Calculated properties

r²SCAN predicts that the (001) surface of Sr2CaMoO6 (space group #14) (terminated by 2 O, with CaMo beneath and, on the other side, O-terminated, with 2 Sr beneath) has a mean surface excess energy per unit area of 1.01 J m⁻², a height of occupied surface states above the valence-band maximum (VBM) of 0.60 eV and a tensile surface stress averaged over both faces and all in-plane directions of 0.9 N/m.
r2SCAN+rVV10 gives the (110) surface of Hg2CdTe2Se (space group #36) (HgTeSe-terminated, with Cd beneath and, on the other side, HgTe-terminated, with HgTe beneath) a mean surface excess energy per unit area of 0.26 J m⁻² and a tensile surface stress averaged over both faces and all in-plane directions of 0.3 N/m.
r²SCAN predicts that the (105) surface of SmCuP2 (space group #139) (P-terminated, with Cu beneath and, on the other side, Cu-terminated, with P beneath) has a mean surface excess energy per unit area of 1.04 J m⁻² and a tensile surface stress averaged over both faces and all in-plane directions of 1.0 N/m.
r²SCAN gives the (001) surface of K2HgCl4·H2O (space group Pbam) (ending in HgO over 2 Cl and, on the other side, ending in K2Cl2 over HgO) a mean surface excess energy per unit area of 0.22 J m⁻² and a tensile surface stress averaged over both faces and all in-plane directions of 0.1 N/m.
r²SCAN predicts that the (111) surface of Sr3Rh8B6 (space group Fmmm) (ending in Rh over Sr and, on the other side, ending in B over Sr) has a mean surface excess energy per unit area of 1.70 J m⁻² and a tensile surface stress averaged over both faces and all in-plane directions of 1.5 N/m.
r²SCAN gives the (11-20) surface of NaLi2Ru6O12 (space group #174) (terminated by Li (out of NaLi2), with O beneath and, on the other side, terminated by NaLi (out of NaLi2), with O beneath) a mean surface excess energy per unit area of 1.38 J m⁻² and a tensile surface stress averaged over both faces and all in-plane directions of 0.1 N/m.
r2SCAN+U predicts that the (210) surface of cubic perovskite potassium nickel trifluoride (KF-terminated, with NiF2 beneath and, on the other side, NiF2-terminated, with KF beneath) has a mean surface excess energy per unit area of 0.93 J m⁻², a height of occupied surface states above the valence-band maximum (VBM) of 0.84 eV, an unoccupied surface-state depth (E_c − E_ss) of 1.76 eV and a tensile surface stress averaged over both faces and all in-plane directions of 0.2 N/m.
r2SCAN+rVV10 gives the (10-11) surface of indium bismuthide (space group #186) (In-terminated, with Bi beneath) a mean surface excess energy per unit area of 0.48 J m⁻² and a tensile surface stress averaged over both faces and all in-plane directions of 0.5 N/m.
r²SCAN predicts that the (103) surface of Sr3TiRuO7 (space group #107) (O-terminated, with Sr, O, Sr, O and RuO beneath and, on the other side, TiO-terminated, with O beneath) has a mean surface excess energy per unit area of 1.49 J m⁻² and a tensile surface stress averaged over both faces and all in-plane directions of -0.2 N/m.
r²SCAN gives the (110) surface of Co9Si4B2 (space group #121) (terminated by 2 Co, with Si beneath and, on the other side, CoSi2-terminated, with 2 Co beneath) a mean surface excess energy per unit area of 2.43 J m⁻² and a tensile surface stress averaged over both faces and all in-plane directions of 2.2 N/m.
r²SCAN predicts that the (011) surface of La4Pd3Ga (space group #25) (La-terminated, with Ga beneath and, on the other side, La-terminated, with Pd, Pd, La and La beneath) has a mean surface excess energy per unit area of 1.13 J m⁻² and a tensile surface stress averaged over both faces and all in-plane directions of 0.2 N/m.
r²SCAN gives the (001) surface of V4MoFe (space group #123) (V-terminated, with V and Fe beneath and, on the other side, Mo-terminated, with V beneath) a mean surface excess energy per unit area of 3.14 J m⁻² and a tensile surface stress averaged over both faces and all in-plane directions of 3.0 N/m.